formula & system & functional & remark & result \\
\hline
amorphous InGaZnO_x (In/Ga/Zn molar ratio 1/1/4) & Zn atom (neighbours O at 2.07, 2.10, 2.13 and 2.27 Å; H at 1.67 Å; nearest metal In at 2.80 Å; 1.67 Å from the defect) at an O vacancy with one H 4.2 Å away (charge -1; as H on metal; the missing O was bonded to 1 In and 3 Zn; the metals nearest to the vacant site are Ga at 1.5 Å, In at 1.8 Å, Zn at 2.5 Å, Zn at 2.6 Å and Zn at 3.3 Å) & LAK on r2SCAN geometries & such values missed their lab check; a learned potential made the glass; metals trap two of the electrons, and in HSE06 such forms are almost never as stable as charge +1 & ⁶⁷Zn NQCC (C_Q) -17.5 MHz; asymmetry parameter η of the electric field gradient tensor 0.76 \\
amorphous Ga-Zn oxide (Ga:Zn = 1:2) & Zn atom (bonded to 4 O; 2.39 Å from the defect) (the lower in coupling of 2 such) at interstitial H (charge -1; as a hydroxyl; nearest metals Zn at 2.4 Å, Zn at 2.4 Å, Zn at 2.4 Å, Zn at 2.7 Å and Ga at 2.9 Å) & HSE06 on r2SCAN geometries & such values missed their lab check; a learned potential made the glass; it may ionize in a larger cell; metals trap two of the electrons, and in HSE06 such forms are almost never as stable as charge +1; includes a lasting rearrangement of the glass; the sign means little, as η is near 1 & ⁶⁷Zn NQCC (C_Q) -27.1 MHz \\
amorphous In-Ga-Zn oxide (In:Ga:Zn = 1:3:6) & Zn atom (bonded to 5 O; 3.20 Å from the defect) at interstitial H (charge -1; as H on metal; nearest metals Zn at 1.7 Å, Ga at 1.9 Å, Ga at 2.8 Å, In at 2.8 Å and Zn at 2.9 Å) & HSE06 on r2SCAN geometries & such values missed their lab check; a learned potential made the glass; usually not the lowest form at this charge & ⁶⁷Zn NQCC (C_Q) -12.0 MHz \\
non-crystalline Ga-Zn oxide of metal composition Ga:Zn = 1:1 & Zn atom (with a share of the trapped electrons; neighbours O at 1.94 and 1.99 Å; nearest metal Zn at 2.38 Å; 1.77 Å from the defect) at an O vacancy (charge 0; the missing O was bonded to 4 Zn; nearest metals Zn at 1.8 Å, Zn at 1.8 Å, Zn at 1.9 Å, Zn at 3.0 Å and Ga at 3.3 Å) & LAK on r2SCAN geometries & such values missed their lab check; a learned potential made the glass & ⁶⁷Zn NQCC (C_Q) 42.8 MHz; asymmetry parameter η of the electric field gradient tensor 0.59 \\
amorphous InGaZnO_x (In/Ga/Zn molar ratio 5/1/6) & Zn atom (bonded to 5 O at 1.99 to 2.27 Å) (the higher in coupling of 2 such), defect-free, quenched sample 6 & r²SCAN & such values missed their lab check; a learned potential made the glass & ⁶⁷Zn NQCC (C_Q) 14.0 MHz; asymmetry parameter η of the electric field gradient tensor 0.26 \\
amorphous InGaZnO_x (In/Ga/Zn molar ratio 1/2/1) & Zn atom (bonded to 4 O; to 5 O without the defect; 3.66 Å from the defect) at an O vacancy holding one H (charge -1; as H on metal; the missing O was bonded to 1 In and 2 Ga; nearest metals Ga at 1.9 Å, Ga at 1.9 Å, Zn at 3.0 Å, Ga at 3.1 Å and Ga at 3.2 Å) & HSE06 on r2SCAN geometries & such values missed their lab check; a learned potential made the glass; it may ionize in a larger cell; metals trap two of the electrons, and in HSE06 such forms are almost never as stable as charge +1; includes a lasting rearrangement of the glass & ⁶⁷Zn NQCC (C_Q) -20.2 MHz \\
non-crystalline In-Zn oxide of metal composition In:Zn = 1:2 & Zn atom (bonded to 4 O; 3.95 Å from the defect) at an O vacancy with one H 3.9 Å away (charge -1; as H on metal; the missing O was bonded to 1 In and 3 Zn; the metals nearest to the vacant site are In at 1.7 Å, Zn at 1.8 Å, In at 2.4 Å, In at 2.5 Å and Zn at 3.2 Å) & HSE06 on r2SCAN geometries & such values missed their lab check; a learned potential made the glass; it may ionize in a larger cell; metals trap two of the electrons, and in HSE06 such forms are almost never as stable as charge +1; includes a lasting rearrangement of the glass & ⁶⁷Zn NQCC (C_Q) 16.9 MHz \\
non-crystalline Ga-Zn oxide of metal composition Ga:Zn = 1:5 & Zn atom (bonded to 4 O at 1.89 to 2.11 Å) (the 2nd highest in coupling of 3 such), defect-free, quenched sample 3 & r²SCAN & such values missed their lab check; a learned potential made the glass & ⁶⁷Zn NQCC (C_Q) -21.1 MHz; asymmetry parameter η of the electric field gradient tensor 0.70 \\
non-crystalline In-Zn oxide of metal composition In:Zn = 2:1 & Zn atom (neighbours O at 2.00, 2.01, 2.13 and 2.32 Å; H at 1.74 Å; nearest metal In at 3.11 Å; 1.74 Å from the defect) at an O vacancy with one H 3.3 Å away (charge -1; as H on metal; the missing O was bonded to 3 In and 1 Zn; the metals nearest to the vacant site are In at 1.8 Å, In at 1.9 Å, In at 2.0 Å, In at 3.4 Å and In at 3.5 Å) & HSE06 on r2SCAN geometries & such values missed their lab check; a learned potential made the glass; metals trap two of the electrons, and in HSE06 such forms are almost never as stable as charge +1 & ⁶⁷Zn NQCC (C_Q) 12.1 MHz; asymmetry parameter η of the electric field gradient tensor 0.55 \\
amorphous In-Zn oxide (In:Zn = 1:5) & Zn atom (bonded to 4 O; 3.69 Å from the defect) at interstitial H (charge -1; as H on metal; nearest metals Zn at 1.7 Å, Zn at 1.7 Å, Zn at 2.9 Å, Zn at 3.1 Å and Zn at 3.2 Å) & LAK on r2SCAN geometries & such values missed their lab check; a learned potential made the glass; usually not the lowest form at this charge; the sign means little, as η is near 1 & ⁶⁷Zn NQCC (C_Q) 16.3 MHz \\
amorphous InGaZnO_x (In/Ga/Zn molar ratio 2/1/3) & Zn atom (bonded to 4 O; to 5 O without the defect; 3.06 Å from the defect) at an O vacancy (charge 0; the missing O was bonded to 2 In and 2 Zn; nearest metals In at 1.3 Å, Zn at 2.1 Å, In at 2.4 Å, Zn at 3.1 Å and Zn at 3.1 Å) & LAK on r2SCAN geometries & such values missed their lab check; a learned potential made the glass & ⁶⁷Zn NQCC (C_Q) -15.8 MHz \\
amorphous InGaZnO_x (In/Ga/Zn molar ratio 3/2/1) & Zn atom (bonded to 4 O at 1.90 to 2.03 Å), defect-free, quenched sample 8 & r²SCAN & such values missed their lab check; a learned potential made the glass & ⁶⁷Zn NQCC (C_Q) -22.1 MHz; asymmetry parameter η of the electric field gradient tensor 0.31 \\
non-crystalline Ga-Zn oxide of metal composition Ga:Zn = 2:1 & Zn atom (bonded to 4 O at 1.95 to 2.11 Å), defect-free, quenched sample 5 & HSE06 on r2SCAN geometries & such values missed their lab check; a learned potential made the glass & ⁶⁷Zn NQCC (C_Q) 25.2 MHz \\
non-crystalline In-Zn oxide of metal composition In:Zn = 1:3 & Zn atom (bonded to 5 O; 3.91 Å from the defect) at an O vacancy holding one H (charge -1; as H on metal; the missing O was bonded to 2 In and 2 Zn; nearest metals Zn at 2.1 Å, In at 2.2 Å, In at 2.3 Å, Zn at 2.8 Å and Zn at 3.0 Å) & LAK on r2SCAN geometries & such values missed their lab check; a learned potential made the glass; it may ionize in a larger cell; metals trap two of the electrons, and in HSE06 such forms are almost never as stable as charge +1 & ⁶⁷Zn NQCC (C_Q) -27.0 MHz \\
amorphous InGaZnO_x (In/Ga/Zn molar ratio 1/1/2) & Zn atom (neighbours O at 1.94, 1.99 and 2.04 Å; H at 1.64 Å; nearest metal Zn at 2.70 Å; 1.64 Å from the defect) at an O vacancy with one H 2.1 Å away (charge -1; as H on metal; the missing O was bonded to 2 Ga and 1 Zn; the metals nearest to the vacant site are Ga at 1.4 Å, Ga at 1.4 Å, Zn at 2.1 Å, In at 3.1 Å and Zn at 3.1 Å) & HSE06 on r2SCAN geometries & such values missed their lab check; a learned potential made the glass; metals trap two of the electrons, and in HSE06 such forms are almost never as stable as charge +1 & ⁶⁷Zn NQCC (C_Q) -23.2 MHz; asymmetry parameter η of the electric field gradient tensor 0.47 \\
a-InGaZnO$_{4}$ obtained at a quenching rate of 3 K ps⁻¹ & Zn atom (with a share of the trapped electrons; neighbours O at 1.96, 2.07 and 2.16 Å; nearest metal Ga at 2.42 Å; 1.78 Å from the defect) at an O vacancy with one H 2.2 Å away (charge -1; as H on metal; the missing O was bonded to 1 In, 1 Ga and 2 Zn; the metals nearest to the vacant site are Ga at 1.7 Å, Zn at 1.8 Å, Zn at 2.3 Å, In at 2.4 Å and Zn at 2.9 Å) & HSE06 on r2SCAN geometries & such values missed their lab check; a learned potential made the glass; metals trap two of the electrons, and in HSE06 such forms are almost never as stable as charge +1 & ⁶⁷Zn NQCC (C_Q) 24.4 MHz; asymmetry parameter η of the electric field gradient tensor 0.74 \\